Calculated properties

ωB97M-V//ωB97X-D3(BJ) run on the gas-phase ion-pair formation e⁻ + Mg(SH)2 → Mg(SH)⁺ + SH⁻ + e⁻ (remark: not checked against measurements) finished: thermochemical threshold E_th(0 K) = 8.54 eV
ωB97M-V without VV10//ωB97X-D3(BJ) run on gaseous Hf(SiMe3)(OMe)3, name: trimethoxo(trimethylsilyl)hafnium finished: permanent electric dipole moment = 2.71 D
HSE06-D3(BJ)//r2SCAN+rVV10 run on clean Si(111)-2×2 with adatoms, reaction SiH3CH3(g) → SiH2CH3* + H* (dissociative adsorption; SiH2CH3 goes to the Si rest atom and H to the Si adatom) at an adatom and the nearest rest atom (bare Si and bare Si), 1.54 nm² cell (remark: not checked against measurements) finished: adsorption energy prior to reaction, negative for binding = -0.45 eV, E_rxn (product vs. separated reactants) = -2.22 eV
r2SCAN+rVV10 run on the 180° domain wall on (100) in polar orthorhombic (Pca21) HfO2, with the tetragonal pattern kept and the polar layers shifted by half a cell, strained across the polar axis by 0% along a and -1.5% along b finished: ⟨d(Hf)⟩ in the domain interior = 2.137 angstrom, average bond length of Hf at the domain wall = 2.147 angstrom, mean bond length l_av of Hf at the top of the barrier to domain-wall motion = 2.131 angstrom
r2SCAN with semicore states run on amorphous InGaZnO4 (cooled at 3 K/ps), Ga atom (bonded to 4 O at 1.80 to 1.90 Å), defect-free, quenched sample 2 (remark: such values missed their lab check; a learned potential made the glass) finished: ⁷¹Ga NMR quadrupolar coupling parameter C_Q = -16.7 MHz
r2SCAN ΔSCF on r2SCAN+rVV10 geometries run on α-cristobalite SiO2(101) with 4.9 single silanols per nm², C atom (in a molecule with no bond to the surface; bonded to 3 H and Si; one of 3 alike) of intact adsorbed SiMe3(NEt2), coverage 0.61 per nm² (remark: not checked against measurements) finished: core-level C 1s binding-energy shift (relative to C bonded to 3 H and Si in gaseous SiMe3(NEt2)) = -0.08 eV, initial-state part of the C 1s shift (relative to C bonded to 3 H and Si in gaseous SiMe3(NEt2)) = 0.59 eV, final-state (screening) part of the C 1s shift (relative to C bonded to 3 H and Si in gaseous SiMe3(NEt2)) = -0.67 eV
ωB97M-V//ωB97X-D3(BJ) run on gas-phase reaction SiCl₃(OCH₂CF₃)⁻ → SiCl₂(OCH₂CF₃) + Cl⁻ (remark: not checked against measurements) finished: 0 K dissociation energy = 1.95 eV
r2SCAN+rVV10 run on unsupported w-AlN(0001) film (P6_3mc, 10 cation layers), before adsorption (remark: not checked against measurements; includes the effect of the field from its faces' net charge) finished: excess normal force per unit width per face along the 3.10 Å cell edge (positive in tension) = -3.63 N/m, excess in-plane normal force per unit width per face perpendicular to the 3.10 Å cell edge (positive in tension) = -3.63 N/m, unsigned excess shear stress τ per film face along the cell's 3.10 Å side = 0.00 N/m